the aqueous conversion of [CeF5(H2O)2]⁻ (pentagonal bipyramidal, singlet) to [CeF5]⁻ (trigonal bipyramidal, singlet), balanced by liquid water by LC-ωPBE-D3(BJ)/SMD//B3LYP-D4 with no outer waters (remark: not checked against measurements) → standard Gibbs free energy change at 25 °C -14.9 kJ/mol
the aqueous conversion of [TiO(C3H2O4)(OH)2]²⁻ (distorted square pyramidal, singlet, ligand bound by 2 carboxyl O) to [Ti(C3H2O4)(OH)4]²⁻ (trigonal bipyramidal, singlet, ligand bound by 1 carboxyl O), balanced by liquid water; ligand, in any protonation state: malonate by LC-ωPBE-D3(BJ)/SMD//B3LYP-D4 with no outer waters (remark: not checked against measurements) → standard Gibbs free energy change at 25 °C 29.6 kJ/mol
aqueous conversion of [Mn(HPO4)(H2O)5] (octahedral, sextet, ligand bound by 1 phosphoryl O, protonated at phosphoryl O) to [Mn(HPO4)(H2O)4] (trigonal bipyramidal, sextet, ligand bound by 1 phosphoryl O, protonated at phosphoryl O), balanced by liquid water; ligand, in any protonation state: phosphate by PBE0-D3(BJ)/SMD//B3LYP-D4 with no outer waters (remark: not checked against measurements) → standard Gibbs free energy change at 25 °C 5.4 kJ/mol
aqueous conversion of [Sc(NH3)(H2O)7]³⁺ (square antiprismatic, singlet) to [Sc(NH3)(H2O)6]³⁺ (capped trigonal prismatic, singlet), reaction balanced with liquid water by r2SCAN-D4/SMD//B3LYP-D4 with no outer waters (remark: not checked against measurements) → standard Gibbs free energy change at 25 °C -5.8 kJ/mol
aqueous conversion of [Ce(OH)(H2O)7]²⁺ (dodecahedral, doublet) to [Ce(OH)(H2O)5]²⁺ (octahedral, doublet), reaction balanced with liquid water by r2SCAN-D4/SMD//B3LYP-D4 with no outer waters (remark: not checked against measurements; Ce's f orbital was held fixed, which can move it by several kJ/mol) → standard Gibbs free energy change at 25 °C 11.9 kJ/mol
aqueous conversion of [Zr(O2)(H2O)6]²⁺ (distorted dodecahedral, singlet, ligand bound by 2 O) to [Zr(HO2)(OH)(H2O)4]²⁺ (pentagonal bipyramidal, singlet, ligand bound by 1 O and 1 OH, protonated at coordinated O), balanced by liquid water; ligand, in any protonation state: peroxide by LC-ωPBE-D3(BJ)/SMD//B3LYP-D4 with no outer waters (remark: not checked against measurements) → standard Gibbs free energy change at 25 °C 1.2 kJ/mol
aqueous conversion of [TiBr(OH)3(H2O)2] (distorted octahedral, singlet) to [TiBr(OH)3] (tetrahedral, singlet), reaction balanced with liquid water by PBE0-D3(BJ)/SMD//B3LYP-D4 with no outer waters (remark: not checked against measurements) → standard Gibbs free energy change at 25 °C -1.5 kJ/mol
aqueous conversion of [Ca(C3H2O4)(H2O)7] (square antiprismatic, singlet, ligand bound by 1 carboxyl O) to [Ca(C3H2O4)(H2O)5] (pentagonal bipyramidal, singlet, ligand bound by 2 carboxyl O), balanced by liquid water; ligand, in any protonation state: malonate by r2SCAN-D4/SMD//B3LYP-D4 with no outer waters (remark: not checked against measurements) → standard Gibbs free energy change at 25 °C -3.0 kJ/mol
aqueous conversion of [Hf(C6H5O7)(OH)(H2O)3] (distorted capped trigonal prismatic, singlet, ligand bound by 1 alcohol O and 2 carboxyl O, protonated at carboxyl O) to [Hf(C6H6O7)(OH)2(H2O)] (octahedral, singlet, ligand bound by 1 alcohol OH and 2 carboxyl O, protonated at carboxyl O and coordinated alcohol O), balanced by liquid water; ligand, in any protonation state: citrate by PBE0-D3(BJ)/SMD//B3LYP-D4 with no outer waters (remark: not checked against measurements) → standard Gibbs free energy change at 25 °C 0.2 kJ/mol
aqueous conversion of [Ru(NH2OH)(OH)(H2O)4]²⁺ (octahedral, doublet, ligand bound by 1 amine N, protonated at O on N) to [Ru(NH2OH)(OH)(H2O)4]²⁺ (octahedral, doublet, ligand bound by 1 O on N, protonated at amine N), ligand, in any protonation state: hydroxylamine by LC-ωPBE-D3(BJ)/SMD//B3LYP-D4 with no outer waters (remark: not checked against measurements) → standard Gibbs free energy change at 25 °C 7.3 kJ/mol
aqueous conversion of [Al(HP2O7)(OH)(H2O)3]⁻ (octahedral, singlet, ligand bound by 2 phosphoryl O, protonated at phosphoryl O) to [Al(H2P2O7)(OH)2(H2O)2]⁻ (octahedral, singlet, ligand bound by 2 phosphoryl O, protonated at phosphoryl O ×2), balanced by liquid water; ligand, in any protonation state: pyrophosphate by LC-ωPBE-D3(BJ)/SMD//B3LYP-D4 with no outer waters (remark: not checked against measurements) → standard Gibbs free energy change at 25 °C 6.7 kJ/mol
the aqueous conversion of [Cu(HO2)(OH)(H2O)3] (square pyramidal, doublet, ligand bound by 1 O, protonated at O) to [Cu(HO2)(OH)(H2O)2] (square planar, doublet, ligand bound by 1 O, protonated at O), balanced by liquid water; ligand, in any protonation state: peroxide by ωB97M-V/SMD//B3LYP-D4 with no outer waters (remark: not checked against measurements) → standard Gibbs free energy change at 25 °C -0.6 kJ/mol
aqueous conversion of [Ti(C6H5O7)(OH)(H2O)2] (distorted octahedral, singlet, ligand bound by 1 alcohol O and 2 carboxyl O, protonated at carboxyl O) to [Ti(C6H6O7)(OH)2(H2O)2] (octahedral, singlet, ligand bound by 1 alcohol O and 1 carboxyl O, protonated at carboxyl O ×2), balanced by liquid water; ligand, in any protonation state: citrate by ωB97M-V/SMD//B3LYP-D4 with no outer waters (remark: not checked against measurements) → standard Gibbs free energy change at 25 °C 18.7 kJ/mol
the aqueous conversion of [HfF2(OH)3(H2O)]⁻ (octahedral, singlet) to [HfF2(OH)3]⁻ (trigonal bipyramidal, singlet), balanced by liquid water by LC-ωPBE-D3(BJ)/SMD//B3LYP-D4 with no outer waters (remark: not checked against measurements) → standard Gibbs free energy change at 25 °C 5.8 kJ/mol
aqueous conversion of [Ni(C2O4)(H2O)4] (octahedral, triplet, ligand bound by 2 carboxyl O) to [Ni(C2O4)(H2O)3] (square pyramidal, triplet, ligand bound by 2 carboxyl O), balanced by liquid water; ligand, in any protonation state: oxalate by LC-ωPBE-D3(BJ)/SMD//B3LYP-D4 with no outer waters (remark: not checked against measurements) → standard Gibbs free energy change at 25 °C 19.1 kJ/mol
aqueous conversion of [Co(SO4)(H2O)5] (octahedral, quartet, ligand bound by 1 sulfuryl O) to [Co(SO4)(H2O)4] (octahedral, quartet, ligand bound by 2 sulfuryl O), balanced by liquid water; ligand, in any protonation state: sulfate by LC-ωPBE-D3(BJ)/SMD//B3LYP-D4 with no outer waters (remark: not checked against measurements) → standard Gibbs free energy change at 25 °C 5.5 kJ/mol